First-principles data

Ti2RuCu (space group Fm-3m, no. 225) was studied in r2SCAN meta-GGA, where its electron-phonon resistivity at 300 K equals 28.1 μΩ-cm.

Within DFT (PBEsol), CaScSe2 (space group R-3m, no. 166) is found to have an electron-phonon resistivity at 300 K of 28.2 μΩ-cm.

Within r2SCAN meta-GGA, Ti2Mo3WC3 (space group P3m1, no. 156) is found to have an electron-phonon resistivity at 300 K of 23.8 μΩ-cm.

Within DFT (PBEsol), CoAuIn3 (space group P3m1) is found to have an electron-phonon resistivity at 300 K of 11.7 μΩ-cm.

Within r2SCAN meta-GGA, TaMoRu3Pt3 (space group P-6m2, no. 187) is found to have an electron-phonon resistivity at 300 K of 22.6 μΩ-cm.

YAu2Al2 (space group I4/mmm, no. 139) was studied in DFT (PBEsol), where its electron-phonon resistivity at 300 K equals 17.0 μΩ-cm.

Within DFT (PBEsol), β-Ti3Au (space group Pm-3n, no. 223) is found to have an electron-phonon resistivity at 300 K of 35.1 μΩ-cm.

Ru5NiAl6 (space group P4/mmm, no. 123) was studied in DFT (PBEsol), where its electron-phonon resistivity at 300 K equals 10.7 μΩ-cm.

TaNb5N3 (space group Cm, no. 8) was studied in DFT (PBEsol), where its electron-phonon resistivity at 300 K equals 27.1 μΩ-cm.

Within r2SCAN meta-GGA, Pt5CdP (space group P4/mmm, no. 123) is found to have an electron-phonon resistivity at 300 K of 15.5 μΩ-cm.

Zr6AuP2 (space group P-62m, no. 189) was studied in r2SCAN meta-GGA, where its electron-phonon resistivity at 300 K equals 65.3 μΩ-cm.

YCu4Ag (space group F-43m, no. 216) was studied in r2SCAN meta-GGA, where its electron-phonon resistivity at 300 K equals 28.0 μΩ-cm.

WPdNi4 (space group F-43m, no. 216) was studied in r2SCAN meta-GGA, where its electron-phonon resistivity at 300 K equals 34.3 μΩ-cm.

Within DFT (PBEsol), CaYAgIn (space group F-43m, no. 216) is found to have an electron-phonon resistivity at 300 K of 32.3 μΩ-cm.

Within DFT (PBEsol), Pt3Ag5 (space group R-3m, no. 166) is found to have an electron-phonon resistivity at 300 K of 5.3 μΩ-cm.

ScZnIn (space group F-43m) was studied in r2SCAN meta-GGA (remark: doubtful), where its electron-phonon resistivity at 300 K equals 34.8 μΩ-cm.